Mg2Cd3Hg3Se8 (P222)
functional: vdW-DF-cx
average electron effective mass: 0.06 mₑ

AlInCu2O4 (C2/m)
functional: DFT (PBEsol)
average electron effective mass: 0.51 mₑ

Ga2PAs (Pm), (010) biaxial strain, ε = -1.2%
functional: GLLB-SC
average electron effective mass: 0.39 mₑ

Ge5Si9 (C2), +1.6% biaxial strain in the (001) plane
functional: DFT (r2SCAN)
average electron effective mass: 0.27 mₑ

TaLiO3 (P4/mbm)
functional: DFT (PBEsol)
average electron effective mass: 0.44 mₑ

Hg2Cd5S7 (R3m)
functional: DFT (PBEsol)
average electron effective mass: 0.05 mₑ

LuGaO3 (Cm)
functional: vdW-DF-cx
remark: doubtful: the cells may differ in a second way, such as a distortion that only some of them made, so their differences needn't come from the stated change
average electron effective mass: 0.32 mₑ

AlScO3 (R3m)
functional: DFT-LDA
average electron effective mass: 1.48 mₑ